formula & system & method & remark & result \\
\hline
bare β-Mo2N-type tetragonal W2N(001) & ordered monolayer of the amine C18H39N (R-NH2 → RNH2*, R = octadecyl) & r²SCAN+rVV10 on rev-vdW-DF2 geometries & not checked against measurements; the uncoated surface has a lower, rebuilt form; a small difference, which magnifies errors & ΔE per added molecule (3.64 → 5.46 molecules/nm², ΔE < 0 favorable) -2.4 eV \\
hydroxylated rutile SnO2(110), with 4.7 terminal OH and 4.7 bridging OH per nm² & ordered monolayer of the silanetriol C6H8O3Si (O-H* + R-Si(OH)3 → O-Si(OH)2R* + H2O, R = phenyl) & r²SCAN+rVV10 on rev-vdW-DF2 geometries & not checked against measurements; sensitive to the slab's thickness; the silanes aren't cross-linked; a small difference, which magnifies errors; at one density or more, includes a rearrangement of the surface & ΔE per added molecule (3.11 → 4.66 molecules/nm², ΔE < 0 favorable) 0.0 eV \\
adsorbate-free monoclinic ZrO2(001) surface & ordered monolayer of the carboxylic acid C19H38O2 (R-COOH → RCOO* + H*, R = octadecyl, H* on a surface anion) & BEEF-vdW on rev-vdW-DF2 geometries & not checked against measurements; the surface may rebuild to a lower form; a small difference, which magnifies errors; at one density or more, includes a rearrangement of the surface & ΔE per added molecule (2.48 → 3.73 molecules/nm², ΔE < 0 favorable) -2.6 eV \\
bare tetragonal SrTiO3(001), TiO2-ended & ordered monolayer of the phosphonic acid C6H7O3P (R-PO(OH)2 → RPO3H* + H*, R = phenyl, H* on a surface anion) & optB88-vdW on rev-vdW-DF2 geometries & not checked against measurements; a small difference, which magnifies errors; at one density or more, not every molecule is bonded to the surface; at one density or more, protons moved, so the layer isn't quite the equation's product & ΔE per added molecule (3.30 → 4.95 molecules/nm², ΔE < 0 favorable) -1.7 eV \\
unmodified RuAl (110) surface & ordered monolayer of the thiol C6H6S (R-SH → RS* + ½ H2, R = phenyl) & r²SCAN+rVV10 on rev-vdW-DF2 geometries & not checked against measurements; r2SCAN+rVV10's magnetism here may be an artefact; a small difference, which magnifies errors; at one density or more, a ring has leant over, and binds through its carbons & ΔE per added molecule (3.19 → 3.99 molecules/nm², ΔE < 0 favorable) -1.8 eV \\
unmodified MgO (100) surface & ordered monolayer of the phosphonic acid C12H27O3P (R-PO(OH)2 → RPO3H* + H*, R = dodecyl, H* on a surface anion) & r²SCAN+rVV10 on rev-vdW-DF2 geometries & not checked against measurements; a small difference, which magnifies errors & ΔE per added molecule (3.25 → 3.79 molecules/nm², ΔE < 0 favorable) -4.1 eV \\
(111) face of bare platinum & ordered monolayer of the carboxylic acid C19H38O2 (R-COOH → RCOO* + ½ H2, R = octadecyl) & rev-vdW-DF2 & not checked against measurements; a small difference, which magnifies errors & ΔE per added molecule (3.75 → 4.28 molecules/nm², ΔE < 0 favorable) -2.2 eV; ΔE per added molecule (4.28 → 5.00 molecules/nm², ΔE < 0 favorable) -1.1 eV \\
bare WC(0001), ending in W & ordered monolayer of the carboxylic acid C13H26O2 (R-COOH → RCOO* + ½ H2, R = dodecyl) & optB88-vdW on rev-vdW-DF2 geometries & not checked against measurements; a small difference, which magnifies errors; at one density or more, a carboxylate has bent over, and binds through its carbon too & ΔE per added molecule (3.90 → 4.55 molecules/nm², ΔE < 0 favorable) -3.8 eV; ΔE per added molecule (4.55 → 5.47 molecules/nm², ΔE < 0 favorable) -4.4 eV \\